First-principles data

According to r2SCAN+rVV10 with HSE06 band edges, interstitial iron (Feᵢ) in Al₄Sb₃As (space group P-43m, no. 215) (atomically ordered alloy) (remark: a lower state may be missing; such peaks were too low in GaN) has a PL band maximum ħω_max for radiative capture of a VBM hole in charge state 0 of 0.96 eV.
At the r2SCAN with HSE06 band edges level, vanadium substituting for aluminum in CuAu-ordered GaAlAs₂ (atomically ordered alloy) (remark: such peaks were too low in GaN; this method missed its lab check on levels) shows a PL band maximum ħω_max for radiative capture of a VBM hole in charge state -1 of 1.42 eV.